First-principles data

compound	case	functional	remark	infrared intensity lost (per cell, as that of one line of the same height) [km/mol]
(0001) surface of β-Si3N4 bearing 6.0 NH2 and 6.0 NH per square nanometer	loss peak (mostly the N-H stretch of weakly hydrogen-bonded NH bonded to two Si) in the infrared difference spectrum (after less before, reacting groups only, field normal to the surface, 20 cm-1 line width) of the step N-H* + SiMe2(NMe2)2 → N-SiMe(NMe2)2* + CH4, 1.5 nm² surface cell	r2SCAN+rVV10	not checked against measurements; the product may have lower forms	11